Formula; Case; Functional; Remark; Rh-C distance in the transition state (breaking bond) [Å]; Magnitude of the transition state's imaginary frequency (rigid slab) [cm-1]; Net Bader charge on the adsorbate in the transition state [e]; Zero-point correction to the forward barrier [eV]
reaction Rh(Me-amd)(CO)2* → Rh(Me-amd)(CO)* + CO* on Rh(111) precovered with 15.9 Zn per nm²; 1.57 nm² cell, Me-amd: N,N'-dimethylacetamidinate; rev-vdW-DF2; the barrier may be too high, as the path starts above the reactants' lowest state; 2.87; 61; -0.68; -0.05